* (0001) face of bare ruthenium, ordered monolayer of the alkyne C12H5F17 (R-C≡CH → RCC* + ½ H2, R = 1H,1H,2H,2H-perfluorodecyl), 2.27 molecules per nm², 1 per cell: r2SCAN+rVV10 on rev-vdW-DF2 geometries (remark: this kind of calculation missed its lab check; such changes were mostly too negative) work function change upon coating 0.22 eV
* bare monoclinic ZrO2(001), ordered monolayer of C6H6O (R-OH → RO* + H*, R = phenyl, H* on a surface anion), 2.48 molecules per nm², 2 per cell: rev-vdW-DF2 (remark: this kind of calculation missed its lab check; such changes were mostly too negative; the surface may rebuild to a lower form) ΔΦ (vacuum level shift, no band bending) -0.56 eV
* bare (10-10)-oriented AlN surface, ordered monolayer of the alcohol C4H10O (R-OH → RO* + H*, R = butyl, H* on a surface anion), 4.32 molecules per nm², 2 per cell: BEEF-vdW on rev-vdW-DF2 geometries (remark: this kind of calculation missed its lab check; such changes were mostly too negative) ΔΦ (vacuum level shift, no band bending) -0.05 eV
* bare rutile SnO2(110), ordered monolayer of the sulfonic acid C4H10O3S (R-SO3H → RSO3* + H*, R = butyl, H* on a surface anion), 4.66 molecules per nm², 2 per cell: BEEF-vdW on rev-vdW-DF2 geometries (remark: this kind of calculation missed its lab check; sensitive to the slab's thickness; such changes were mostly too negative; not every molecule is bonded to the surface) ΔΦ (vacuum level shift, no band bending) -0.54 eV
* 4H-SiC(0001) with one OH on every top-layer Si atom, ordered monolayer of the silanetriol C6H3F5O3Si (O-H* + R-Si(OH)3 → O-Si(OH)2R* + H2O, R = pentafluorophenyl), 3.49 molecules per nm², 2 per cell: r2SCAN+rVV10 on rev-vdW-DF2 geometries (remark: this kind of calculation missed its lab check; on the hexagonally stacked one of this polytype's two terraces; such changes were mostly too negative; the silanes aren't cross-linked; the uncoated slab has two close forms, which differ in work function) ΔΦ (vacuum level shift, no band bending) 1.27 eV
* bare Ni(111), ordered monolayer of the thiol C12H26S (R-SH → RS* + ½ H2, R = dodecyl), 5.5 molecules per nm², 2 per cell: rev-vdW-DF2 (remark: this kind of calculation missed its lab check; such changes were mostly too negative; not fully relaxed) work function change upon coating -1.76 eV
* bare hexagonal La2O3(0001), ordered monolayer of the amine C6H7N (R-NH2 → RNH2*, R = phenyl), 3.74 molecules per nm², 2 per cell: r2SCAN+rVV10 on rev-vdW-DF2 geometries (remark: this kind of calculation missed its lab check; such changes were mostly too negative) ΔΦ (vacuum level shift, no band bending) -0.49 eV
* (111) face of bare aluminum, ordered monolayer of the phosphonic acid C18H39O3P (R-PO(OH)2 → RPO3* + H2, R = octadecyl), 4.84 molecules per nm², 1 per cell: optB88-vdW on rev-vdW-DF2 geometries (remark: this kind of calculation missed its lab check; such changes were mostly too negative; noisy by about 0.05 eV; a thicker slab binds a little more weakly; the molecules pull a cation off the surface, and may etch it) work function change upon coating -1.75 eV
* bare tetragonal SrTiO3(001), SrO-ended, ordered monolayer of the thiol C4H10S (R-SH → RS* + H*, R = butyl, H* on a surface anion), 4.95 molecules per nm², 3 per cell: BEEF-vdW on rev-vdW-DF2 geometries (remark: this kind of calculation missed its lab check; such changes were mostly too negative; protons moved, so the layer isn't quite the equation's product) ΔΦ (vacuum level shift, no band bending) 2.05 eV
* (111) face of bare palladium, ordered monolayer of the thiol C12H26S (R-SH → RS* + ½ H2, R = dodecyl), 5.09 molecules per nm², 1 per cell: r2SCAN+rVV10 on rev-vdW-DF2 geometries (remark: this kind of calculation missed its lab check; r2SCAN+rVV10's magnetism here may be an artefact; such changes were mostly too negative) work function change upon coating -1.85 eV
* bare (10-10)-oriented GaN surface, ordered monolayer of the phosphonic acid C18H39O3P (R-PO(OH)2 → RPO3H* + H*, R = octadecyl, H* on a surface anion), 3.04 molecules per nm², 1 per cell: rev-vdW-DF2 (remark: this kind of calculation missed its lab check; such changes were mostly too negative; protons moved, so the layer isn't quite the equation's product) ΔΦ (vacuum level shift, no band bending) 0.47 eV
* theta-TaN(0001) terminated by Ta, ordered monolayer of the thiol C18H38S (R-SH → RS* + ½ H2, R = octadecyl), 5.38 molecules per nm², 2 per cell: optB88-vdW on rev-vdW-DF2 geometries (remark: this kind of calculation missed its lab check; such changes were mostly too negative; noisy by about 0.05 eV) work function change upon coating -2.55 eV
* (110) face of bare tungsten, ordered monolayer of the carboxylic acid C12H24O3 (R-COOH → RCOO* + ½ H2, R = 11-hydroxyundecyl), 4.04 molecules per nm², 2 per cell: r2SCAN+rVV10 on rev-vdW-DF2 geometries (remark: this kind of calculation missed its lab check; such changes were mostly too negative; a carboxylate has bent over, and binds through its carbon too) work function change upon coating -2.15 eV
* hydroxylated monoclinic HfO2(-111) with terminal and bridging OH densities of 2.3 and 2.3 nm⁻² respectively, ordered monolayer of the silanetriol C12H28O3Si (O-H* + R-Si(OH)3 → O-Si(OH)2R* + H2O, R = dodecyl), 4.58 molecules per nm², 2 per cell: optB88-vdW on rev-vdW-DF2 geometries (remark: this kind of calculation missed its lab check; such changes were mostly too negative; the silanes aren't cross-linked) ΔΦ (vacuum level shift, no band bending) -0.07 eV
* (111) face of bare gold, ordered monolayer of the carboxylic acid C12H25NO2 (R-COOH → RCOO* + ½ H2, R = 11-aminoundecyl), 5.49 molecules per nm², 2 per cell: r2SCAN+rVV10 on rev-vdW-DF2 geometries (remark: this kind of calculation missed its lab check; such changes were mostly too negative; without the herringbone reconstruction) work function change upon coating -1.37 eV
* bare (100)-oriented TiN surface, ordered monolayer of the carboxylic acid C8H8O2 (R-COOH → RCOO* + ½ H2, R = benzyl), 4.48 molecules per nm², 2 per cell: rev-vdW-DF2 (remark: this kind of calculation missed its lab check; such changes were mostly too negative) work function change upon coating 0.27 eV